Formula; Symmetry; Case; Method; Remark; Result
rock-salt NbC; Fm-3m; Rh substituting for Nb, 1 in 27; AM05; -; DOS within ~0.4 eV of EF 0.408 states/eV per atom
(110)-oriented tetragonal Fe2CuAl3 surface; P4/mmm, no. 123; t_film = 4.1 Å; HSE06; doubtful; work function φ 4.40 eV
rhombohedral In5Al3As4Sb4; R3m, no. 160; neutral point defect Al_In (site 3 of 5), 64-atom cell, chemical potentials of the pure elements; r2SCAN; -; E_form -0.16 eV
orthorhombic Au12In3Bi; Amm2, no. 38; neutral point defect In_i, supercell size: 32 atoms; r2SCAN; -; maximum change in position of a host atom 1.477 Å
(10-10)-oriented hexagonal CrPdP surface; P-62m, no. 189; t_film = 10.9 Å; r2SCAN; -; magnetic moment 1.11 μ_B/atom
monoclinic Mg2CuF8; C2/m, no. 12; -; PBEsol; -; formation energy from the elements -2.28 eV atom⁻¹
rhombohedral PtFeO2; R-3m, no. 166; -; r2SCAN; -; "lattice parameter a 2.926 Å; lattice parameter c 18.53 Å; density 10.26 g/cc; mean NN distance 2.004 Å; min. internuclear distance 2.002 Å"
monoclinic Ca3Hf2SnN6; C2/m, no. 12; -; PBEsol; -; "⟨ε∞⟩ 8.546; polarization-averaged long-wavelength refractive index 2.923"
monoclinic strontium mononitride (SrN); C2/m, no. 12; -; r²SCAN+rVV10; -; formation energy from the elements -0.71 eV atom⁻¹
ScAgTe2; R3m; -; r2SCAN; -; mean atomic volume 29.3 Å³ per atom
Ti4C3Bi; R-3m; (11-20) surface, 7.9 Å film; LDA; -; DOS within ~0.2 eV of EF 0.674 states/eV per atom
tetragonal Fe2Ge; I4/mmm, no. 139; -; HISS; -; magnetic moment 1.93 μ_B/atom
Au3Sb2; -; (0001)-oriented film, thickness ≈ 8 Å; HSE06; -; computed band-gap energy 0.00 eV
rhombohedral SnGe5Si8; R3m, no. 160; neutral point defect Ge_Si (site 1 of 8), 42-atom cell, chemical potentials of the pure elements; HSE06; doubtful: it includes the strain energy of another functional's geometry; E_form -0.04 eV
orthorhombic Fe3Co2NiGe3; Amm2, no. 38; -; AM05; -; magnetic moment 0.91 μ_B/atom
Cs2SnCl2At2; I4/mmm; (100) surface, 8.3 Å film; PET-MAD-S 1.6 (machine-learned potential); -; surface energy σ 0.17 J m⁻²
AuSbTe2; Cmmm; neutral Te-on-Sb antisite, 32-atom cell, from the pure elements; r²SCAN+SOC; doubtful: it includes the strain energy of another functional's geometry; E_form -0.05 eV
CdHgZn2Te4; Amm2; neutral Cd-on-Hg antisite, 32-atom cell, from the pure elements; r2SCAN; -; E_form -0.74 eV
Ba3Fe2BiO9; P-3m1; neutral Bi-on-Fe antisite, 30-atom cell; r²SCAN+rVV10; -; "DOS within ~0.4 eV of EF 0.076 states/eV per atom; spin polarization P close to the Fermi level 10.76 %; total spin magnetic moment of the cell 13.01 μ_B; maximum site-projected spin moment 3.915 μ_B"
(010)-oriented orthorhombic Cd4ZnSe2Te3 surface; Imm2, no. 44; t_film = 8.8 Å; BEEF-vdW; -; conduction band minimum below the vacuum level 4.29 eV
hexagonal Sr5Ga5Bi; P-6m2, no. 187; neutral point defect V_Sr (14-fold site), supercell size: 33 atoms; PBEsol; -; DOS within ~0.4 eV of EF 0.323 states/eV per atom
TaPd6Cu5; -; (010)-oriented film, ~12 Å thick ({110} of the parent tetragonal lattice); LDA; -; DOS within ~0.2 eV of EF 0.327 states/eV per atom
(010)-oriented monoclinic ZrTi2Nb6 surface; C2/m, no. 12; t_film = 9.2 Å; HSE06; doubtful: it includes the strain energy of another functional's geometry; surface energy σ 2.00 J m⁻²
tetragonal SnGe4SiN8; I-4, no. 82; neutral point defect V_Ge, 28-atom cell, chemical potentials of the pure elements; PBEsol; -; E_form 8.03 eV